crystal	case	functional	remark	result
thermal ALD of NiSi on Ni/Si-terminated NiSi(111) from NiCp2, then SiHCl3, then H2	doses: 10 Pa for 2 s then 100 Pa for 10 s then 100 Pa for 10 s, with 5 s purges	a mean-field microkinetic model on r2SCAN+rVV10//rev-vdW-DF2 (worse than guessing on published processes)	this model missed its lab check; the model has no sink for the precursor's carbon, so any that stays limits growth; some by-products' volatility is assumed; no growth of NiSi, with solid SiC favoured; that may be false, as this functional puts deposition too far uphill	net number of Ni atoms deposited per unit area per cycle at 400 °C 0.060 atoms/nm²; net number of Si atoms deposited per unit area per cycle at 400 °C 0.12 atoms/nm²
thermal ALD of Ni2Si on Ni-terminated δ-Ni2Si(100) (axes b < a < c) from Ni(EtCp)2, then SiH3CH3	doses: 10 Pa for 2 s then 100 Pa for 10 s, with 5 s purges	a mean-field microkinetic model on optB88-vdW//rev-vdW-DF2 (worse than guessing on published processes)	this model missed its lab check; growth from the precursor alone may be false; the model has no sink for the precursor's carbon, so any that stays limits growth; saturation is unsure, as dense layers rebuild the surface; no growth of Ni2Si, with solid C favoured; that may be false, as this functional puts deposition too far uphill; not yet steady	net number of Ni atoms deposited per unit area per cycle at 200 °C 0.12 atoms/nm²; net number of Si atoms deposited per unit area per cycle at 200 °C 0.24 atoms/nm²
NiSi2 thermal ALD with alternating NiCl2 and SiH3Cl pulses, NiCl2 first, on Si-terminated NiSi2(111)	doses: 10 Pa for 2 s then 100 Pa for 10 s, with 5 s purges	a mean-field microkinetic model on rev-vdW-DF2 (worse than guessing on published processes)	this model missed its lab check; growth from the precursor alone may be false; some by-products' volatility is assumed; saturation is unsure, as dense layers rebuild the surface; self-limited growth; the amount may depend on the film's assumed reach	net number of Ni atoms deposited per unit area per cycle at 300 °C 20 atoms/nm²; net number of Si atoms deposited per unit area per cycle at 300 °C 41 atoms/nm²